Relaxed structures from a DFT study of Ge on N's site at the intrinsic stacking fault on (111) in AlN (F-43m)

They can include metastable forms, forms that only their symmetry keeps from distorting, and reference structures, such as a clean host or a free molecule. Many lattices were held, and may come from another functional. Learned potentials proposed many of the starting structures, and made any amorphous part.

A periodic cell with the fault and a point defect at one site (132 Al, 1 Ge and 131 N atoms, charge -1), relaxed in r2SCAN:
264
Lattice="9.2651 -5.3492 0 0 10.6984 0 0 0 27.6933" pbc="T T T"
Al 9.264 -5.348 0.019
Al 4.633 -2.674 0.014
Al 7.725 -2.677 0.022
Al 3.086 0.001 0.019
Al 6.177 -0.001 0.014
Al 9.264 0.003 0.014
Al 1.542 2.675 0.019
Al 4.625 2.672 0.022
Al 7.717 2.675 0.014
Al 6.173 5.348 0.014
Al 3.086 5.352 0.014
Al 1.543 8.032 0.022
N 9.264 -5.348 1.915
N 4.632 -2.674 1.911
N 7.722 -2.675 1.917
N 3.087 0.001 1.916
N 6.176 0 1.911
N 9.264 0.002 1.911
N 1.543 2.676 1.915
N 4.629 2.674 1.917
N 7.718 2.675 1.911
N 6.174 5.35 1.911
N 3.087 5.351 1.911
N 1.543 8.027 1.917
Al 6.176 -3.566 2.531
Al 1.543 -0.889 2.535
Al 4.632 -0.891 2.531
Al 7.72 -0.891 2.532
Al 0 1.783 2.535
Al 3.086 1.783 2.535
Al 6.175 1.783 2.531
Al 9.263 1.785 2.531
Al 1.543 4.46 2.531
Al 4.63 4.458 2.531
Al 7.719 4.458 2.531
Al 3.087 7.134 2.531
N 6.176 -3.566 4.425
N 1.543 -0.89 4.428
N 4.632 -0.891 4.425
N 7.72 -0.891 4.425
N -0.001 1.784 4.428
N 3.087 1.784 4.428
N 6.175 1.783 4.425
N 9.264 1.784 4.425
N 1.543 4.459 4.425
N 4.631 4.458 4.425
N 7.719 4.458 4.425
N 3.087 7.134 4.425
Al 7.72 -4.457 5.048
Al 3.088 -1.782 5.049
Al 6.176 -1.783 5.047
Al 4.631 0.892 5.048
Al 7.72 0.892 5.047
Al -0.001 3.567 5.049
Al 3.087 3.567 5.048
Al 6.175 3.567 5.047
Al 9.264 3.567 5.048
Al 1.543 6.242 5.048
Al 4.631 6.242 5.047
Al 1.543 0.892 5.051
N 7.72 -4.457 6.938
N 3.088 -1.782 6.938
N 6.176 -1.783 6.937
N 1.544 0.892 6.94
N 4.632 0.892 6.938
N 7.72 0.892 6.936
N 0 3.567 6.938
N 3.087 3.567 6.938
N 6.176 3.567 6.937
N 1.544 6.242 6.937
N 4.632 6.241 6.936
N -0.001 8.916 6.938
Al 4.632 -2.675 7.562
Al 7.72 -2.674 7.564
Al -0.001 0.001 7.564
Al 3.088 0.001 7.564
Al 6.176 0.001 7.562
Al 9.264 0.001 7.562
Al 1.543 2.675 7.564
Al 4.632 2.675 7.564
Al 7.72 2.675 7.562
Al 3.088 5.35 7.562
Al 6.176 5.35 7.562
Al 1.544 8.024 7.564
N 6.176 0.002 9.447
N 9.263 0 9.447
N 7.722 2.674 9.447
N 3.089 5.349 9.447
N 6.176 5.351 9.447
N 4.631 8.024 9.447
N 7.72 -2.674 9.451
N 0 0.001 9.451
N 3.088 0 9.451
N 1.544 2.675 9.451
N 4.633 2.675 9.451
N 1.544 8.023 9.451
Al 6.174 -3.564 10.079
Al 9.264 -3.565 10.08
Al 1.544 -0.892 10.08
Al 4.634 -0.892 10.075
Al 7.718 -0.889 10.079
Al 3.089 1.784 10.08
Al 6.179 1.785 10.079
Al 1.544 4.461 10.075
Al 4.634 4.46 10.079
Al 7.718 4.457 10.074
Al -0.001 7.13 10.079
Al 3.088 7.13 10.079
N 6.171 -3.563 11.961
N 9.262 -3.564 11.966
N 4.637 -0.894 11.954
N 7.716 -0.888 11.961
N 3.09 1.785 11.966
N 6.181 1.786 11.961
N 9.264 1.778 11.961
N 1.544 4.464 11.954
N 4.636 4.462 11.961
N 7.715 4.455 11.954
N 3.089 7.127 11.961
N 1.544 9.805 11.966
Al 3.098 -1.789 12.586
Al 6.178 -1.783 12.605
Al 1.544 0.892 12.595
Al 4.642 0.887 12.586
Al 7.72 0.892 12.608
Al -0.001 3.579 12.586
Al 3.088 3.579 12.586
Al 6.175 3.566 12.605
Al 9.254 3.561 12.586
Al 1.544 6.243 12.605
Al 4.632 6.241 12.607
Al 7.71 6.236 12.586
N 3.108 -1.794 14.451
N 6.181 -1.785 14.483
N 1.543 0.892 14.478
N 4.652 0.881 14.451
N 7.72 0.892 14.484
N 0 3.59 14.451
N 3.087 3.59 14.451
N 6.171 3.564 14.483
N 9.244 3.556 14.451
N 1.543 6.247 14.483
N 4.632 6.241 14.484
N 7.7 6.23 14.451
Al 9.227 -3.544 15.039
Al 3.125 1.805 15.039
Al 1.543 9.765 15.039
Al 4.634 -0.892 15.111
Al 7.722 -0.889 15.118
Al 6.177 1.782 15.118
Al 9.262 1.784 15.118
Al 1.543 4.461 15.11
Al 4.63 4.46 15.118
Al 7.718 4.457 15.11
Al 3.09 7.133 15.118
Al 6.175 7.131 15.117
N 9.199 -3.528 16.881
N 3.152 1.821 16.882
N 1.543 9.733 16.882
N 4.631 -0.891 16.993
N 7.719 -0.888 16.994
N 6.179 1.783 16.994
N 9.261 1.782 16.994
N 1.543 4.458 16.993
N 4.632 4.462 16.994
N 7.72 4.459 16.993
N 3.09 7.131 16.994
N 6.172 7.132 16.994
Al 1.543 0.892 17.281
Al 7.729 -4.459 17.63
Al 3.084 -1.773 17.63
Al 6.179 -1.784 17.624
Al 4.622 0.891 17.63
Al 7.72 0.892 17.623
Al 0.005 3.56 17.63
Al 3.081 3.56 17.63
Al 6.172 3.565 17.624
Al 1.543 6.246 17.624
Al 4.631 6.242 17.623
Al 0.001 8.925 17.63
N 6.204 -1.799 19.52
N 9.219 -1.669 19.526
Ge 1.542 0.892 19.492
N 4.751 0.875 19.526
N 7.719 0.892 19.513
N 9.188 3.472 19.526
N 6.146 3.55 19.52
N 3.132 3.68 19.526
N 4.631 6.242 19.513
N 7.599 6.224 19.526
N 1.543 6.275 19.52
N 3.162 8.821 19.526
Al 7.754 -2.694 20.144
Al 4.596 2.656 20.144
Al 1.543 8.065 20.144
Al 6.24 -0.029 20.151
Al 9.257 0.072 20.151
Al 7.661 2.634 20.151
Al 6.11 5.32 20.151
Al 3.093 5.421 20.151
Al 4.689 7.983 20.151
Al 3.325 -0.137 20.254
Al 1.543 2.951 20.254
Al 9.025 5.212 20.254
N 7.734 -2.682 22.048
N 4.616 2.667 22.048
N 1.542 8.042 22.048
N 4.66 -2.684 22.059
N 6.199 -0.019 22.059
N 7.69 2.665 22.059
N 6.151 5.33 22.059
N 0.004 5.381 22.059
N 3.081 5.381 22.059
N 3.159 -0.041 22.156
N 1.542 2.759 22.156
N 9.191 5.308 22.156
Al 1.542 -0.878 22.667
Al 4.682 -0.92 22.729
Al 7.744 -0.899 22.671
Al 0.009 1.778 22.667
Al 3.075 1.778 22.667
Al 6.155 1.766 22.671
Al 9.258 1.81 22.671
Al 7.668 4.429 22.729
Al 1.542 4.518 22.729
Al 4.605 4.45 22.671
Al 6.195 7.115 22.671
Al 3.092 7.159 22.671
N 1.542 -0.889 24.585
N 4.657 -0.905 24.615
N 7.731 -0.894 24.574
N -0.001 1.783 24.585
N 3.085 1.783 24.585
N 6.166 1.776 24.574
N 9.261 1.796 24.574
N 7.693 4.444 24.615
N 1.542 4.488 24.615
N 4.619 4.455 24.574
N 3.089 7.145 24.574
N 6.184 7.125 24.574
Al 3.089 -1.775 25.198
Al 6.196 -1.794 25.205
Al 1.542 0.893 25.196
Al 4.626 0.887 25.198
Al 7.719 0.893 25.185
Al 0.006 3.566 25.198
Al 3.079 3.565 25.198
Al 6.154 3.555 25.205
Al 9.261 3.575 25.198
Al 4.631 6.242 25.185
Al 7.724 6.236 25.198
Al 1.542 6.266 25.205
N 3.088 -1.781 27.097
N 6.184 -1.787 27.1
N 1.543 0.892 27.098
N 4.63 0.891 27.097
N 7.719 0.893 27.086
N 0 3.568 27.097
N 3.085 3.567 27.097
N 6.166 3.562 27.1
N 9.262 3.568 27.097
N 4.631 6.242 27.086
N 7.72 6.24 27.097
N 1.542 6.252 27.1

A periodic cell with the fault and a point defect at one site (132 Al, 1 Ge and 131 N atoms, charge -1), relaxed in r2SCAN:
264
Lattice="9.2651 -5.3492 0 0 10.6984 0 0 0 27.6933" pbc="T T T"
Al 7.756 -2.694 0.018
Al 6.243 -0.029 0.025
Al 9.258 0.072 0.025
Al 7.664 2.633 0.025
Al 4.599 2.655 0.018
Al 6.112 5.32 0.025
Al 3.096 5.421 0.025
Al 4.691 7.982 0.025
Al 1.545 8.063 0.018
Al 3.334 -0.141 0.129
Al 1.545 2.958 0.129
Al 9.021 5.208 0.129
N 4.663 -2.685 1.933
N 7.737 -2.683 1.922
N 6.202 -0.019 1.933
N 4.618 2.667 1.922
N 7.692 2.664 1.933
N 6.154 5.33 1.933
N 0.006 5.381 1.933
N 3.084 5.381 1.933
N 1.545 8.041 1.922
N 3.164 -0.042 2.032
N 1.545 2.761 2.032
N 9.192 5.307 2.032
Al 1.545 -0.878 2.541
Al 7.747 -0.9 2.546
Al 0.012 1.777 2.541
Al 3.078 1.777 2.541
Al 6.157 1.766 2.546
Al 9.261 1.81 2.546
Al 4.608 4.45 2.546
Al 6.198 7.115 2.546
Al 3.095 7.159 2.546
Al 4.686 -0.921 2.605
Al 7.669 4.428 2.605
Al 1.545 4.519 2.605
N 7.734 -0.894 4.449
N 6.168 1.776 4.449
N 9.264 1.796 4.449
N 4.622 4.455 4.449
N 3.092 7.145 4.449
N 6.187 7.125 4.449
N 1.545 -0.889 4.459
N 4.66 -0.906 4.491
N 0.002 1.783 4.459
N 3.088 1.783 4.459
N 7.695 4.443 4.491
N 1.545 4.489 4.491
Al 3.092 -1.775 5.073
Al 6.199 -1.795 5.081
Al 1.545 0.892 5.07
Al 4.628 0.887 5.073
Al 7.722 0.893 5.06
Al 0.009 3.565 5.073
Al 3.082 3.565 5.073
Al 6.156 3.555 5.081
Al 9.264 3.575 5.073
Al 4.633 6.242 5.06
Al 7.727 6.236 5.073
Al 1.545 6.266 5.081
N 7.722 -4.458 6.973
N 3.09 -1.781 6.973
N 6.187 -1.787 6.976
N 1.545 0.893 6.973
N 4.633 0.892 6.973
N 7.722 0.893 6.961
N 0.002 3.567 6.973
N 3.088 3.567 6.973
N 6.168 3.562 6.976
N 4.633 6.242 6.961
N 1.545 6.253 6.976
N 0 8.918 6.973
Al 4.636 -2.674 7.583
Al 7.728 -2.677 7.592
Al 0.001 0.002 7.588
Al 3.089 0.002 7.588
Al 6.179 0 7.583
Al 1.545 2.675 7.588
Al 4.628 2.673 7.592
Al 7.72 2.675 7.583
Al 6.176 5.349 7.583
Al 0.002 5.352 7.583
Al 3.089 5.352 7.583
Al 1.545 8.032 7.592
N 4.634 -2.674 9.481
N 7.724 -2.674 9.487
N 0.001 0.001 9.485
N 3.089 0.002 9.485
N 6.179 0.001 9.481
N 1.545 2.676 9.485
N 4.632 2.675 9.487
N 7.721 2.675 9.481
N 0.001 5.352 9.481
N 3.09 5.352 9.481
N 6.177 5.35 9.48
N 1.545 8.027 9.487
Al 6.178 -3.565 10.102
Al 1.545 -0.889 10.106
Al 4.634 -0.89 10.101
Al 7.723 -0.89 10.102
Al 0.002 1.784 10.106
Al 3.088 1.784 10.106
Al 6.177 1.784 10.102
Al 1.545 4.46 10.101
Al 4.633 4.459 10.102
Al 7.721 4.459 10.101
Al 0 7.134 10.102
Al 3.09 7.134 10.102
N 6.177 -3.565 11.995
N 1.545 -0.89 11.998
N 4.634 -0.89 11.995
N 7.722 -0.89 11.995
N 0.001 1.785 11.998
N 3.089 1.785 11.998
N 6.178 1.784 11.995
N 1.545 4.46 11.995
N 4.633 4.46 11.995
N 7.721 4.459 11.995
N 0.001 7.134 11.995
N 3.09 7.134 11.995
Al 7.721 -4.456 12.619
Al 3.09 -1.782 12.619
Al 6.178 -1.782 12.619
Al 1.545 0.893 12.621
Al 4.634 0.893 12.619
Al 7.722 0.893 12.619
Al 0.001 3.568 12.619
Al 3.089 3.568 12.619
Al 6.177 3.567 12.619
Al 1.545 6.243 12.619
Al 4.634 6.242 12.619
Al 0 8.916 12.619
N 7.721 -4.456 14.499
N 3.089 -1.783 14.499
N 6.178 -1.782 14.499
N 1.545 0.893 14.501
N 4.634 0.893 14.499
N 7.722 0.893 14.499
N 0 3.568 14.499
N 3.09 3.568 14.499
N 6.178 3.568 14.499
N 1.545 6.242 14.5
N 4.633 6.242 14.499
N 0.001 8.916 14.499
Al 6.176 -3.564 15.118
Al 1.545 -0.891 15.115
Al 4.633 -0.89 15.115
Al 7.721 -0.889 15.118
Al 0 1.785 15.115
Al 3.09 1.785 15.115
Al 6.179 1.785 15.118
Al 1.545 4.459 15.115
Al 4.634 4.46 15.118
Al 7.722 4.459 15.115
Al 0.001 7.133 15.118
Al 3.089 7.133 15.118
N 6.175 -3.563 16.996
N 1.545 -0.892 16.992
N 4.63 -0.889 16.992
N 7.719 -0.889 16.996
N -0.001 1.785 16.992
N 3.09 1.785 16.992
N 6.18 1.786 16.996
N 1.545 4.456 16.992
N 4.636 4.46 16.996
N 7.724 4.461 16.992
N 0.001 7.131 16.996
N 3.089 7.131 16.996
Al 7.72 -4.455 17.612
Al 3.089 -1.783 17.612
Al 6.172 -1.779 17.615
Al 9.264 -1.781 17.613
Al 1.545 0.893 17.608
Al 4.635 0.894 17.612
Al 7.722 0.893 17.623
Al 3.091 3.568 17.613
Al 6.183 3.571 17.615
Al 1.545 6.236 17.615
Al 4.633 6.242 17.623
Al 0.001 8.915 17.612
N 7.719 -4.453 19.495
N 6.165 -1.775 19.497
N 9.261 -1.782 19.495
N 1.545 0.893 19.49
N 4.635 0.896 19.495
N 7.721 0.893 19.51
N 3.093 3.568 19.495
N 6.189 3.574 19.497
N 1.545 6.228 19.497
N 4.633 6.242 19.51
N 0.002 8.912 19.495
N 3.087 8.912 19.495
Al 9.264 -5.349 20.119
Al 4.629 -2.672 20.143
Al 7.708 -2.666 20.12
Al 3.091 0 20.119
Al 6.174 0.004 20.143
Al 1.545 2.678 20.119
Al 4.646 2.683 20.12
Al 7.726 2.677 20.143
Al -0.001 5.346 20.143
Al 3.09 5.346 20.143
Al 6.181 5.354 20.143
Al 1.545 8.01 20.12
N 9.264 -5.349 21.996
N 4.625 -2.671 22.029
N 7.693 -2.658 21.99
N 3.091 0 21.996
N 6.171 0.007 22.029
N 9.264 -0.007 22.029
N 1.545 2.677 21.996
N 4.661 2.692 21.99
N 7.729 2.678 22.029
N 3.091 5.342 22.029
N 6.183 5.356 22.029
N 1.545 7.992 21.99
Al 9.235 -3.548 22.592
Al 3.12 1.802 22.592
Al 1.545 9.772 22.592
Al 6.173 -3.559 22.667
Al 4.626 -0.887 22.668
Al 7.714 -0.89 22.667
Al 6.181 1.79 22.667
Al 1.545 4.451 22.669
Al 4.64 4.459 22.667
Al 7.728 4.462 22.668
Al 0.004 7.126 22.667
Al 3.086 7.126 22.667
N 9.208 -3.532 24.443
N 3.147 1.817 24.443
N 1.545 9.74 24.442
N 6.173 -3.562 24.553
N 4.631 -0.889 24.557
N 7.716 -0.889 24.553
N 6.181 1.788 24.553
N 1.545 4.455 24.558
N 4.638 4.46 24.553
N 7.724 4.46 24.557
N 0.002 7.127 24.553
N 3.088 7.127 24.553
Al 1.545 0.892 24.885
Al 7.729 -4.457 25.195
Al 3.085 -1.776 25.195
Al 6.178 -1.783 25.194
Al 4.625 0.892 25.195
Al 7.721 0.892 25.189
Al 0.004 3.56 25.195
Al 3.085 3.56 25.195
Al 6.177 3.567 25.194
Al 1.545 6.241 25.194
Al 4.633 6.241 25.189
Al 0.004 8.922 25.195
N 6.206 -1.799 27.089
N 9.22 -1.669 27.093
Ge 1.545 0.892 27.088
N 4.755 0.875 27.093
N 7.722 0.892 27.079
N 9.191 3.47 27.093
N 6.149 3.55 27.089
N 3.135 3.68 27.093
N 4.633 6.241 27.08
N 7.6 6.224 27.093
N 1.545 6.274 27.089
N 3.164 8.819 27.093

A periodic cell with the fault and a point defect at one site (132 Al, 1 Ge and 131 N atoms, charge -1), relaxed in r2SCAN:
264
Lattice="9.2651 -5.3492 0 0 10.6984 0 0 0 27.6933" pbc="T T T"
Al 4.637 -2.671 0.024
Al 7.729 -2.677 0.026
Al 3.084 0.004 0.026
Al 6.181 0.004 0.018
Al 1.544 2.672 0.026
Al 4.636 2.679 0.024
Al 7.728 2.685 0.026
Al 0.004 5.354 0.024
Al 3.092 5.354 0.018
Al 6.188 5.353 0.027
Al 1.544 8.035 0.026
N 4.664 -2.687 1.92
N 7.678 -2.558 1.924
Ge 0.004 0.003 1.923
N 3.213 -0.013 1.924
N 6.18 0.004 1.91
N 7.649 2.582 1.924
N 4.607 2.662 1.921
N 1.594 2.792 1.924
N 6.058 5.336 1.924
N 0.003 5.385 1.92
N 3.092 5.353 1.91
N 1.623 7.931 1.924
Al 6.214 -3.582 2.544
Al 7.717 -0.816 2.55
Al 6.122 1.745 2.55
Al 3.058 1.767 2.544
Al 1.555 4.533 2.55
Al 3.15 7.094 2.55
Al 0.003 7.175 2.544
Al 4.702 -0.917 2.55
Al 4.57 4.432 2.55
Al 1.794 -1.03 2.655
Al 0.003 2.07 2.654
Al 7.478 4.319 2.655
N 6.195 -3.571 4.448
N 3.077 1.778 4.448
N 0.003 7.153 4.447
N 4.66 -0.908 4.458
N 7.729 -0.857 4.458
N 6.15 1.776 4.458
N 4.611 4.441 4.458
N 1.542 4.493 4.458
N 3.121 7.125 4.458
N 1.622 -0.931 4.558
N 0.003 1.873 4.557
N 7.649 4.418 4.557
Al 7.735 -4.461 5.066
Al 3.145 -1.81 5.131
Al 6.205 -1.788 5.07
Al 1.536 0.888 5.066
Al 4.615 0.877 5.071
Al 7.719 0.921 5.07
Al 6.127 3.539 5.131
Al 0.003 3.631 5.131
Al 3.066 3.561 5.071
Al 4.656 6.227 5.07
Al 1.552 6.271 5.07
Al 0.003 8.932 5.065
N 7.725 -4.455 6.985
N 3.118 -1.795 7.017
N 6.191 -1.784 6.974
N 1.546 0.894 6.985
N 4.626 0.887 6.974
N 7.721 0.907 6.974
N 0.003 3.6 7.017
N 3.079 3.566 6.975
N 6.153 3.554 7.017
N 4.645 6.236 6.974
N 1.549 6.257 6.974
N 0.003 8.92 6.985
Al 4.657 -2.684 7.608
Al 7.731 -2.673 7.6
Al 0.003 0.004 7.597
Al 3.086 -0.002 7.6
Al 6.179 0.003 7.585
Al 1.539 2.676 7.6
Al 4.614 2.666 7.608
Al 7.721 2.686 7.599
Al 6.185 5.347 7.6
Al 0.002 5.378 7.608
Al 3.091 5.353 7.585
Al 1.549 8.035 7.599
N 4.644 -2.676 9.504
N 7.724 -2.671 9.5
N 0.002 0.003 9.5
N 3.09 0.002 9.5
N 6.179 0.004 9.487
N 1.545 2.678 9.5
N 4.626 2.673 9.504
N 7.722 2.679 9.5
N 0.002 5.363 9.503
N 3.091 5.353 9.487
N 6.179 5.351 9.5
N 1.547 8.028 9.5
Al 6.185 -3.566 10.119
Al 1.546 -0.888 10.115
Al 4.637 -0.889 10.111
Al 7.723 -0.886 10.11
Al 0.002 1.786 10.115
Al 3.085 1.783 10.119
Al 6.177 1.786 10.111
Al 1.546 4.463 10.111
Al 4.633 4.46 10.111
Al 7.724 4.462 10.115
Al 0.002 7.142 10.119
Al 3.093 7.135 10.111
N 6.18 -3.564 12.013
N 1.546 -0.888 12.011
N 4.636 -0.888 12.007
N 7.723 -0.887 12.007
N 0.002 1.786 12.011
N 3.089 1.786 12.013
N 6.178 1.786 12.007
N 1.547 4.462 12.007
N 4.634 4.461 12.007
N 7.723 4.461 12.011
N 0.002 7.138 12.013
N 3.091 7.135 12.007
Al 7.724 -4.454 12.631
Al 3.092 -1.78 12.627
Al 6.18 -1.779 12.628
Al 1.546 0.895 12.631
Al 4.635 0.895 12.628
Al 7.723 0.896 12.628
Al 0.002 3.571 12.627
Al 3.09 3.57 12.628
Al 6.178 3.569 12.627
Al 1.547 6.245 12.628
Al 4.635 6.244 12.628
Al 0.002 8.92 12.631
N 7.723 -4.454 14.512
N 3.092 -1.779 14.51
N 6.179 -1.779 14.511
N 1.547 0.896 14.512
N 4.635 0.895 14.511
N 7.723 0.895 14.51
N 0.003 3.571 14.51
N 3.091 3.57 14.511
N 6.179 3.57 14.51
N 1.547 6.245 14.511
N 4.635 6.245 14.511
N 0.003 8.919 14.512
Al 6.179 -3.562 15.124
Al 1.547 -0.888 15.123
Al 4.635 -0.887 15.124
Al 7.723 -0.887 15.124
Al 0.003 1.787 15.123
Al 3.092 1.787 15.124
Al 6.179 1.787 15.124
Al 1.547 4.462 15.124
Al 4.635 4.462 15.124
Al 7.723 4.461 15.123
Al 0.002 7.136 15.124
Al 3.091 7.136 15.124
N 6.178 -3.561 17.004
N 1.547 -0.887 17.003
N 4.635 -0.887 17.004
N 7.723 -0.888 17.004
N 0.003 1.787 17.003
N 3.092 1.788 17.004
N 6.18 1.787 17.004
N 1.547 4.461 17.004
N 4.636 4.462 17.004
N 7.724 4.462 17.003
N 0.003 7.135 17.004
N 3.09 7.136 17.004
Al 7.723 -4.454 17.618
Al 3.09 -1.779 17.619
Al 6.178 -1.778 17.622
Al 1.547 0.896 17.618
Al 4.636 0.896 17.622
Al 7.723 0.894 17.622
Al 0.003 3.569 17.619
Al 3.092 3.571 17.622
Al 6.18 3.57 17.619
Al 1.547 6.243 17.621
Al 4.634 6.245 17.622
Al 0.003 8.919 17.618
N 7.723 -4.453 19.504
N 3.089 -1.778 19.504
N 6.177 -1.778 19.509
N 1.548 0.896 19.504
N 4.638 0.897 19.509
N 7.724 0.892 19.509
N 0.003 3.567 19.504
N 3.094 3.571 19.509
N 6.183 3.572 19.504
N 1.547 6.242 19.509
N 4.633 6.246 19.509
N 0.003 8.918 19.504
Al 4.63 -2.668 20.137
Al 7.722 -2.67 20.134
Al 0.003 0.004 20.131
Al 3.093 0.005 20.134
Al 6.18 0.004 20.144
Al 1.549 2.679 20.135
Al 4.641 2.682 20.137
Al 7.724 2.677 20.134
Al 0.003 5.347 20.137
Al 3.092 5.353 20.144
Al 6.178 5.354 20.134
Al 1.547 8.026 20.134
N 4.624 -2.663 22.02
N 7.72 -2.67 22.017
N 0.004 0.004 22.012
N 3.094 0.008 22.017
N 6.18 0.004 22.032
N 1.552 2.679 22.017
N 4.648 2.686 22.02
N 7.726 2.675 22.017
N 0.004 5.339 22.019
N 3.092 5.353 22.032
N 6.178 5.357 22.017
N 1.546 8.024 22.017
Al 6.167 -3.554 22.641
Al 1.55 -0.889 22.64
Al 0.004 1.79 22.64
Al 3.105 1.795 22.641
Al 7.722 4.46 22.64
Al 0.004 7.121 22.641
Al 4.633 -0.884 22.666
Al 7.723 -0.892 22.666
Al 6.185 1.789 22.666
Al 1.549 4.457 22.666
Al 4.64 4.465 22.666
Al 3.087 7.138 22.666
N 6.153 -3.546 24.513
N 1.55 -0.888 24.519
N 0.004 1.789 24.519
N 3.12 1.803 24.513
N 7.723 4.461 24.519
N 0.004 7.104 24.513
N 4.63 -0.882 24.553
N 7.723 -0.896 24.552
N 6.188 1.79 24.553
N 1.55 4.454 24.553
N 4.643 4.467 24.553
N 3.084 7.139 24.553
Al 7.694 -4.436 25.116
Al 1.579 0.913 25.116
Al 0.004 8.884 25.116
Al 3.085 -1.775 25.192
Al 6.173 -1.778 25.19
Al 4.64 0.902 25.19
Al 7.728 0.889 25.19
Al 0.004 3.562 25.192
Al 3.1 3.571 25.19
Al 6.187 3.574 25.192
Al 1.545 6.238 25.19
Al 4.632 6.251 25.19
N 7.667 -4.42 26.967
N 1.606 0.929 26.968
N 0.004 8.853 26.967
N 3.089 -1.777 27.081
N 6.175 -1.778 27.076
N 4.64 0.9 27.077
N 7.726 0.89 27.076
N 0.004 3.567 27.081
N 3.098 3.572 27.076
N 6.183 3.572 27.081
N 1.546 6.239 27.076
N 4.633 6.249 27.076
Al 0.004 0.004 27.412
